With r2SCAN+rVV10, we obtain for the reaction 1/2 I2(g) → I(surface) on initially bare Ru(10-10), after adsorbing 6.5 I per nm² (0.92 nm² cell) (remark: this method missed its lab check; its electronic state is in doubt; r2SCAN+rVV10's magnetism here may be an artefact) an average reaction energy from zero to this coverage of -2.51 eV and a mean reaction energy between 4.4 nm⁻² and this coverage of -2.19 eV.
Calculations on the reaction O(g) → O(surface) on O/Cl:Ge(100)-(2×1) (one Cl on every dimer atom, 1.6 O nm⁻²) (lateral cell area of 1.28 nm²) with r2SCAN+rVV10 (remark: this method missed its lab check on metals; a rebuilt layer, which a real surface needn't reach) yield an average reaction energy from zero to this coverage of -5.45 eV.
Calculations on the reaction Br(g) → Br(surface) on Br-covered GaAs(110) at a coverage of 4.4 Br atoms/nm², starting from the clean surface (lateral cell area of 1.35 nm²) with r2SCAN+rVV10 (remark: this method missed its lab check on metals; a rebuilt layer, which a real surface needn't reach) yield an average reaction energy from zero to this coverage of -2.85 eV.
Calculations on the reaction O(g) → O(surface) on O-covered buckled-dimer Si0.5Ge0.5(100)-p(2×2) (6.5 O per nm², starting from the bare surface) (lateral cell area of 1.23 nm²) with r2SCAN+rVV10 (remark: this method missed its lab check on metals; a rebuilt layer, which a real surface needn't reach; one random arrangement of the alloy) yield an average reaction energy from zero to this coverage of -7.01 eV.
Calculations on the reaction O(surface) + F2(g) → 2 F(surface) + 1/2 O2(g) on initially clean m-ZrO2(001) after O → 2 F exchange at 11.2 O/nm² (rearranged structure) (lateral cell area of 1.07 nm²) with rev-vdW-DF2//r2SCAN+rVV10 (remark: not checked against measurements; a rebuilt layer, which a real surface needn't reach) yield an average reaction energy from zero to this coverage of -4.72 eV.
Calculations on the reaction HF(g) → HF(surface, split or whole) on SiO2(0001) (α-quartz, 9.7 F per nm²) after adsorbing 4.2 HF per nm² (lateral cell area of 1.44 nm²) with r2SCAN+rVV10 (remark: not checked against measurements; a rebuilt layer, which a real surface needn't reach) yield an average reaction energy from zero to this coverage of -0.60 eV and a mean reaction energy between 2.8 nm⁻² and this coverage of -0.60 eV.
Calculations on the reaction 1/2 F2(g) → F(surface) on initially bare Au(111), after adsorbing 6.9 F per nm² (0.87 nm² cell) with RPBE//r2SCAN+rVV10 (remark: r2SCAN+rVV10 missed its lab check; a rebuilt layer, which a real surface needn't reach) yield an average reaction energy from zero to this coverage of -1.37 eV and a mean reaction energy between 4.6 nm⁻² and this coverage of -1.53 eV.
With rev-vdW-DF2//r2SCAN+rVV10, we obtain for the reaction O(g) → O(surface) on initially bare Ir(111), after adsorbing 15.7 O per nm² (0.76 nm² cell) (remark: r2SCAN+rVV10 missed its lab check; a rebuilt layer, which a real surface needn't reach) an average reaction energy from zero to this coverage of -4.30 eV.
Calculations on the reaction O(surface) + 2 HF(g) → 2 F(surface) + H2O(g) on SrO-terminated tetragonal SrTiO3 (001), bare before modification, with 7.4 O/nm² substituted by 2 F each (lateral cell area of 1.21 nm²) with RPBE//r2SCAN+rVV10 (remark: not checked against measurements; a rebuilt layer, which a real surface needn't reach) yield an average reaction energy from zero to this coverage of -2.30 eV and a mean reaction energy between 5.0 nm⁻² and this coverage of -1.85 eV.
With HSE06//r2SCAN+rVV10, we obtain for the reaction OH(surface) + 1/2 Br2(g) → Br(surface) + 1/2 O2(g) + 1/2 H2(g) on AlN(10-10) whose top Al and N atoms carry one OH and one H respectively, after Br has displaced 1.1 OH per nm² (lateral cell area of 0.93 nm²) (remark: not checked against measurements; the starting surface has a lower form) an average reaction energy from zero to this coverage of 1.92 eV.
Calculations on the reaction S(g) → S(surface) on S-covered ZrN(100) at a coverage of 19.1 S atoms/nm², starting from the clean surface (lateral cell area of 0.84 nm²) with r2SCAN+rVV10 (remark: not checked against measurements; a rebuilt layer, which a real surface needn't reach; the slab may be too thin) yield an average reaction energy from zero to this coverage of -3.93 eV.
With r2SCAN+rVV10, we obtain for the reaction S(g) → S(surface) on initially bare Nb(110), after adsorbing 13.0 S per nm² (0.92 nm² cell) (remark: this method missed its lab check; a rebuilt layer, which a real surface needn't reach) an average reaction energy from zero to this coverage of -5.97 eV.
Calculations on the reaction Br(g) → Br(surface) on initially bare Rh(111), after adsorbing 12.1 Br per nm² (0.75 nm² cell) with r2SCAN+rVV10 (remark: this method missed its lab check; a rebuilt layer, which a real surface needn't reach; r2SCAN+rVV10's magnetism here may be an artefact) yield an average reaction energy from zero to this coverage of -2.59 eV.
With HSE06//r2SCAN+rVV10, we obtain for the reaction HF(g) → HF(surface, split or whole) on GaN(10-10) terminated by one OH per top Ga and one H per top N, loaded with 4.1 HF/nm² (lateral cell area of 0.99 nm²) (remark: not checked against measurements; a rebuilt layer, which a real surface needn't reach) an average reaction energy from zero to this coverage of -1.00 eV and a mean reaction energy between 2.0 nm⁻² and this coverage of -1.19 eV.
Calculations on the reaction H2O(g) → O(surface) + H2(g) on Ag(111) + 13.9 O/nm² (adsorbed on the bare surface) (lateral cell area of 0.86 nm²) with RPBE//r2SCAN+rVV10 (remark: r2SCAN+rVV10 missed its lab check; a rebuilt layer, which a real surface needn't reach) yield an average reaction energy from zero to this coverage of 2.37 eV.
Calculations on the reaction O(surface) + Cl2(g) → 2 Cl(surface) + 1/2 O2(g) on initially bare (110)-oriented rutile GeO2 after replacement of 1.9 × 10¹⁴ O atoms/cm² with 2 Cl per atom removed (lateral cell area of 1.07 nm²) with RPBE//r2SCAN+rVV10 (remark: not checked against measurements; sensitive to the slab's thickness) yield an average reaction energy from zero to this coverage of 0.13 eV.
Calculations on the reaction S(g) → S(surface) on Al(100) + 3.1 S/nm² (adsorbed on the bare surface) (lateral cell area of 1.27 nm²) with RPBE//r2SCAN+rVV10 (remark: r2SCAN+rVV10 missed its lab check; a rebuilt layer, which a real surface needn't reach) yield an average reaction energy from zero to this coverage of -4.54 eV.
Calculations on the reaction H2O(g) → O(surface) + H2(g) on initially clean NiSi(010) (Pnma setting, b the shortest axis) after adsorption of 3.5 O/nm² (lateral cell area of 1.13 nm²) with RPBE//r2SCAN+rVV10 (remark: not checked against measurements; a rebuilt layer, which a real surface needn't reach; the starting surface has a lower form) yield an average reaction energy from zero to this coverage of -0.89 eV.
With RPBE//r2SCAN+rVV10, we obtain for the reaction HCl(g) → Cl(surface) + 1/2 H2(g) on CoSi2(111) with an Si-Co-Si surface trilayer, originally bare, with an adsorbed Cl density of 8.2 atoms nm⁻² (lateral cell area of 1.10 nm²) (remark: not checked against measurements) an average reaction energy from zero to this coverage of -0.79 eV.
With r2SCAN+rVV10, we obtain for the reaction HCl(g) → Cl(surface) + 1/2 H2(g) on Co(0001) + 14.3 Cl/nm² (adsorbed on the bare surface) (lateral cell area of 0.63 nm²) (remark: this method missed its lab check; a rebuilt layer, which a real surface needn't reach) an average reaction energy from zero to this coverage of -0.92 eV.
With r2SCAN+rVV10, we obtain for the reaction HF(g) → F(surface) + 1/2 H2(g) on initially bare 4H-SiC(11-20), after adsorbing 29.8 F per nm² (1.07 nm² cell) (remark: this method missed its lab check on metals; a rebuilt layer, which a real surface needn't reach) an average reaction energy from zero to this coverage of -1.24 eV.
Calculations on the reaction H(surface) + HF(g) → F(surface) + H2(g) on diamond(111), with one H on each top C atom, after replacing 1.1 H per nm² by F (lateral cell area of 0.88 nm²) with r2SCAN+rVV10 (remark: this method missed its lab check on metals) yield an average reaction energy from zero to this coverage of 0.61 eV.
With HSE06//r2SCAN+rVV10, we obtain for the reaction HCl(g) → HCl(surface, split or whole) on rearranged hydroxylated (OH-terminated) hexagonal La2O3(0001) surface at an adsorbed HCl coverage of 5.0 nm⁻² (lateral cell area of 1.20 nm²) (remark: not checked against measurements; a rebuilt layer, which a real surface needn't reach) an average reaction energy from zero to this coverage of -2.07 eV and a mean reaction energy between 3.3 nm⁻² and this coverage of -2.17 eV.
With HSE06//r2SCAN+rVV10, we obtain for the reaction NH2(surface) + HCl(g) → Cl(surface) + NH3(g) on β-Si3N4(10-10) with 4.5 NH2 per nm² and 4.5 NH per nm², after exchanging 1.5 NH2 per nm² for Cl (lateral cell area of 1.32 nm²) (remark: not checked against measurements) an average reaction energy from zero to this coverage of -0.30 eV and a mean reaction energy between 0.8 nm⁻² and this coverage of -0.24 eV.
Calculations on the reaction Br(g) → Br(surface) on Br-covered InP(110) at a coverage of 5.4 Br atoms/nm², starting from the clean surface (lateral cell area of 1.47 nm²) with RPBE//r2SCAN+rVV10 (remark: r2SCAN+rVV10 missed its lab check on metals; a rebuilt layer, which a real surface needn't reach) yield an average reaction energy from zero to this coverage of -2.35 eV.
Calculations on the reaction H(g) → H(surface) on H-covered rutile SnO2(110) at 1.6 H/nm², starting from the bare surface (lateral cell area of 1.29 nm²) with RPBE//r2SCAN+rVV10 (remark: not checked against measurements; electrons probably enter the slab's conduction band, so it's sensitive to the cell and method; sensitive to the slab's thickness) yield an average reaction energy from zero to this coverage of -3.33 eV.
With HSE06//r2SCAN+rVV10, we obtain for the reaction O(surface) + F2(g) → 2 F(surface) + 1/2 O2(g) on rearranged form of fluorinated α-Al2O3(1-102), with terminal F and bridging F, after replacing 4.9 O per nm² by 2 F each (lateral cell area of 1.22 nm²) (remark: not checked against measurements; a rebuilt layer, which a real surface needn't reach) an average reaction energy from zero to this coverage of -4.63 eV.
Calculations on the reaction 1/2 Br2(g) → Br(surface) on Pd(111) + 3.8 Br/nm² (adsorbed on the bare surface) (lateral cell area of 0.79 nm²) with rev-vdW-DF2//r2SCAN+rVV10 (remark: r2SCAN+rVV10 missed its lab check; its electronic state is in doubt; r2SCAN+rVV10's magnetism here may be an artefact) yield an average reaction energy from zero to this coverage of -1.84 eV and a mean reaction energy between 1.3 nm⁻² and this coverage of -1.82 eV.
Calculations on the reaction HI(g) → I(surface) + 1/2 H2(g) on Si(100)-p(2×2) + 5.1 I/nm², adsorbed on the bare buckled-dimer surface (lateral cell area of 1.18 nm²) with rev-vdW-DF2//r2SCAN+rVV10 (remark: r2SCAN+rVV10 missed its lab check on metals) yield an average reaction energy from zero to this coverage of -1.80 eV.
Calculations on the reaction I(g) → I(surface) on initially bare W(110), after adsorbing 7.1 I per nm² (0.85 nm² cell) with RPBE//r2SCAN+rVV10 (remark: r2SCAN+rVV10 missed its lab check) yield an average reaction energy from zero to this coverage of -2.45 eV.
Calculations on the reaction HF(g) → F(surface) + 1/2 H2(g) on rearranged bare-surface C54-TiSi2(001) with 3.8 F atoms per nm² adsorbed (lateral cell area of 1.57 nm²) with r2SCAN+rVV10 (remark: not checked against measurements; a rebuilt layer, which a real surface needn't reach) yield an average reaction energy from zero to this coverage of -1.79 eV.
With RPBE//r2SCAN+rVV10, we obtain for the reaction HCl(g) → HCl(surface, split or whole) on bixbyite-type Y2O3(111) prehydroxylated with 3.1 OH/nm² in bridge sites, after uptake of 3.1 HCl/nm² (lateral cell area of 1.94 nm²) (remark: not checked against measurements; a rebuilt layer, which a real surface needn't reach) an average reaction energy from zero to this coverage of -1.53 eV and a mean reaction energy between 2.1 nm⁻² and this coverage of -1.25 eV.